Within r²SCAN+rVV10, AuIn3O6 in C2/m is found to have a total magnetic moment per atom of 0.00 Bohr magnetons per atom.
Within DFT-r2SCAN, yttrium aluminum telluride (Y5Al2Te2) in Cmce, no. 64 is found to have a total magnetic moment per atom of 0.33 Bohr magnetons per atom.
barium bismuth antimonide (Ba2BiSb2) in Immm, no. 71 was studied in r²SCAN+rVV10, where its total magnetic moment per atom equals 0.00 Bohr magnetons per atom.
cesium neodymium niobium oxide (CsNdNb2O7) in Pmc2_1, no. 26 was studied in HSEsol (remark: 4f moments left out), where its total magnetic moment per atom equals 0.00 Bohr magnetons per atom.
Zn3TeSe2 in Cc, no. 9 was studied in r²SCAN+rVV10, where its total magnetic moment per atom equals 0.00 Bohr magnetons per atom.
Within r²SCANh, lithium cyanide (LiCN) in Pnma, no. 62 is found to have a total magnetic moment per atom of 0.00 Bohr magnetons per atom.
Within DFT-r2SCAN, Fe3Se4S2 in Pm, no. 6 is found to have a total magnetic moment per atom of 0.00 Bohr magnetons per atom.
Within r²SCAN+rVV10, Cs2AgZn(SCN)5 in Pmn2_1, no. 31 is found to have a total magnetic moment per atom of 0.00 Bohr magnetons per atom.
Within DFT-HSE06, radium germanide (Ra2Ge) in Pnma, no. 62 is found to have a total magnetic moment per atom of 0.00 Bohr magnetons per atom.
Within DFT-r2SCAN, TiCo5 in Cmmm is found to have a total magnetic moment per atom of 1.15 Bohr magnetons per atom.
chromium hafnium oxide (CrHf2O6) in P-1, no. 2 was studied in r²SCAN+U, where its total magnetic moment per atom equals 0.22 Bohr magnetons per atom.
BaCu2O4 in I41/a was studied in r²SCAN+U, where its total magnetic moment per atom equals 0.00 Bohr magnetons per atom.